* NaFeIr2O8 (P2/c, No. 13): HSE06 hybrid DFT magnetic moment 0.00 Bohr magnetons per atom
* Ca2MnOsO6 (P2_1/c, No. 14): r2SCAN meta-GGA magnetic moment 0.10 Bohr magnetons per atom
* AcTh2P2 (I41/amd): r2SCAN meta-GGA magnetic moment 0.00 Bohr magnetons per atom
* K2NiPdF6 (Fm-3m, No. 225): r²SCAN+U magnetic moment 0.00 Bohr magnetons per atom
* Ta4V5Cr3 (P-6m2, No. 187): r2SCAN meta-GGA magnetic moment 0.00 Bohr magnetons per atom
* NaMn2O4 (R3m, No. 160): GGA-PBE magnetic moment 0.29 Bohr magnetons per atom
* U2CSe2 (Pnma): r²SCAN+rVV10 magnetic moment 0.80 Bohr magnetons per atom
* RbFe2As2 (I4/mmm, No. 139): r2SCAN meta-GGA magnetic moment 0.00 Bohr magnetons per atom